Simulation summary

ErSeBr (Pmmn); r²SCAN+D3(BJ) (remark: not the ground state); calculated E_g: 1.1 eV
InSbS₂ (P4/mmm); DFT (PBEsol); C12: 61.55 GPa; C44: 7.98 GPa; longitudinal wave velocity of the polycrystalline aggregate: 4.059 km/s